Simulation summary

evGW@r²SCAN predicts that In3GaAl2N6 (space group P3m1) has a calculated bandgap energy of 1.7 eV.